Simulation summary

According to r²SCAN+rVV10 with HSE06 band edges, a cubic La₂Hf₂O₇(110)/cubic ScPdSb(110) stack has a valence offset (film less substrate) of -3.91 eV and a conduction offset (film less substrate) of 1.60 eV.
According to r²SCAN with HSE06 band edges, CdSe(0001̄) contacted by W (remark: this method failed a lab check: a barrier's change between two contacts on one III–V crystal; this method failed a lab check: a barrier's change between two nitrides or other such compounds on Si or Ge) has an electron barrier of 0.47 eV and a hole barrier of 0.95 eV.